DFT results

compound, case, theory, remark, result
otherwise H-covered Si(110), "band of the Si-H stretch of SiH bonded to three Si (4 modes per cell) at the reacting site after the step SnCl4(g) → SnCl3* + Cl* (at two bonded surface atoms (bare Si and bare Si)), 1.3 nm² cell", PBEsol, "not checked against measurements; the product may have lower forms; rough, from few k-points", IR intensity per cell summed over both in-plane directions 190 km/mol
hydroxylated bixbyite-phase Y2O3(111) with 3.1 × 10¹⁴ bridging OH per cm², "band of the symmetric Mo-O stretch of O bonded to Mo and Y (one mode per cell) at the reacting site after the step O-H* + MoO2Cl2 → O-MoO2Cl* + HCl, simulation cell of 1.9 nm²", r2SCAN+rVV10, not checked against measurements; the product may have lower forms, IR band intensity per simulation cell (electric field along the surface normal) 87 km/mol
"hydroxylated monoclinic HfO2(001), with 7.6 bridging OH per nm²", "band of the bend of OH bonded to two Hf (the 2nd highest in wavenumber of 5 such; 4 modes per cell) at the reacting site before the step O-H* + HfCl4 → O-HfCl3* + HCl, 1.1 nm² cell", PBEsol, not checked against measurements, IR band intensity per simulation cell (electric field along the surface normal) 5.3 km/mol
a-InGaZnO4 with 6.9 surface OH sites per nm², "band of the Ga-O stretch of OH bonded to Ga (the higher in wavenumber of 2 such; one mode per cell) at the reacting site before the step O-H* + AlMe3 → O-AlMe2* + CH4, simulation cell of 1.2 nm²", PBEsol, "not checked against measurements; one small patch, and a learned potential made the glass; rough, from few k-points", IR intensity per cell summed over both in-plane directions 100 km/mol
"(2×2)-O/Ir(111), 0.25 ML in fcc hollow sites", "band of the antisymmetric C-H stretch of CH2 bonded to C and Ir (one mode per cell) at the reacting site after the step Ru(EtCp)2 → C14H17Ru* + H* (Ru(EtCp)2 dissociates at a C-H bond of an ethyl's CH3), simulation cell of 1.0 nm²", PBEsol, not checked against measurements; the product may have lower forms, IR band intensity per simulation cell (electric field along the surface normal) 0.9 km/mol
GaN(10-10) fully covered with Ga–NH2 and N–H groups (one adsorbate per top-layer Ga or N), "band of the bend of NH bonded to three Ga (the higher in wavenumber of 2 such; one mode per cell) at the reacting site before the step N-H* + SiMe3(NMe2) → N-SiMe3* + HNMe2, simulation cell of 1.0 nm²", r2SCAN+rVV10, not checked against measurements, IR band intensity per simulation cell (electric field along the surface normal) 0.0 km/mol
uncovered (0001) face of ruthenium, "band of the Ru-C stretch of C bonded to O and Ru (one mode per cell) at the reacting site before the step W(CO)5* → W(CO)4* + CO* (earlier: W(CO)6 dissociates at its bond to CO), simulation cell of 1.0 nm²", rev-vdW-DF2, not checked against measurements, IR band intensity per simulation cell (electric field along the surface normal) 0.2 km/mol
(101)-oriented alpha-cristobalite SiO2 with 4.9 Q3 Si-OH surface sites per nm², "band of the torsion of OH bonded to Si (mixed with the C-C stretch of CH3 bonded to C; N-Si stretch of SiH2 bonded to N and O; the higher in wavenumber of 2 such; one mode per cell) at the reacting site after the step O-SiMe3* + SiH2(NEt2)2 → O-SiH2(NEt2)* + SiMe3(NEt2) (earlier: SiMe3(NMe2) binds at O-H and loses NMe2 as HNMe2), simulation cell of 1.6 nm²", r2SCAN+rVV10, not checked against measurements; the product may have lower forms, IR band intensity per simulation cell (electric field along the surface normal) 13 km/mol
β-Si3N4(0001) with 6.0 OH and 6.0 NH per nm², "band of the Si-O stretch of OH bonded to Si (3 modes per cell) at the reacting site before the step O-H* + HfCl4 → O-HfCl3* + HCl, 1.5 nm² cell", rev-vdW-DF2, not checked against measurements, IR band intensity per simulation cell (electric field along the surface normal) 96 km/mol
bare TiN(100), "band of the rock of CH3 bonded to Si (the highest in wavenumber of 3 such; 3 modes per cell) at the reacting site after the step SiMe3Cl → SiMe3* + Cl*, 1.2 nm² cell", PBEsol, not checked against measurements; the product may have lower forms, IR band intensity per simulation cell (electric field along the surface normal) 72 km/mol
bare Co(0001), "band of the bend of CH bonded to two C and Co (mixed with the bend of CH bonded to two C; the 2nd highest in wavenumber of 3 such; 2 modes per cell) at the reacting site after the step aniline → NHPh* + H* (aniline dissociates at a bond to H), 0.8 nm² cell", rev-vdW-DF2, not checked against measurements; the product may have lower forms, IR band intensity per simulation cell (electric field along the surface normal) 0.2 km/mol
uncovered (110) face of molybdenum, "band of the symmetric Mo-N stretch of N bonded to two C and two Mo (mixed with the motion of the slab's own bonds; one mode per cell) at the reacting site before the step NMe2* + H* → HNMe2 (earlier: HNMe2 dissociates at a bond to H), simulation cell of 1.1 nm²", PBEsol, not checked against measurements, IR band intensity per simulation cell (electric field along the surface normal) 1.7 km/mol
hydroxyl-covered (0001) face of alpha-Al2O3 with 15.3 bridged OH groups/nm², "band of the bend of OH bonded to two Al (the highest in wavenumber of 3 such; one mode per cell) at the reacting site after the step O-H* + O-MoF5* → (O)2MoF4* + HF (earlier: MoF6 binds at O-H and loses F as HF), simulation cell of 1.4 nm²", PBEsol, "not checked against measurements; the product may have lower forms; rough, from few k-points", IR intensity per cell summed over both in-plane directions 51 km/mol
"one-third dissociated H2S monolayer on zinc-blende ZnS(110) (one molecule per surface Zn, fragments SH and H)", "band of the S-H stretch of weakly hydrogen-bonded SH2 bonded to Zn (the highest in wavenumber of 4 such; one mode per cell), simulation cell of 1.2 nm²", PBEsol, "not checked against measurements; rough, from few k-points", IR intensity per cell summed over both in-plane directions 1700 km/mol
"AlN(10-10), with one OH on each top Al and one H on each top N", "band of the symmetric Mo-O stretch of O bonded to Mo (one mode per cell) at the reacting site after the step O-H* + MoO2Cl2 → O-MoO2Cl* + HCl, 0.9 nm² cell", r2SCAN+rVV10, not checked against measurements; the product may have lower forms, IR band intensity per simulation cell (electric field along the surface normal) 0.1 km/mol
uncovered (111) face of rhodium, "band of the in-plane vibration of H bonded to three Rh (the higher in wavenumber of 2 such; one mode per cell) at the reacting site after the step N2H4 → NHNH2* + H* (N2H4 dissociates at a bond to H), simulation cell of 1.0 nm²", rev-vdW-DF2, not checked against measurements; the product may have lower forms, IR band intensity per simulation cell (electric field along the surface normal) 0.0 km/mol